DFT results

formula & symmetry & system & functional & E_form [eV] \\
\hline
Na6SbBi & P-6m2 & neutral Li interstitial, 24-atom cell, from the pure elements & DFT-PBE & 0.3 \\
Ti4NiAl11 & P4mm & neutral Ti vacancy (site 3 of 4), 32-atom cell, from the pure elements & PET-OMat-S (machine-learned potential) & 1.1 \\